According to r2SCAN, Co diffusion along the Σ17 (410)[001] symmetric tilt grain boundary in fcc Cu (remark: this method missed its lab check) has a segregation energy from its most stable site in bulk Cu (negative if bound) of -0.12 eV.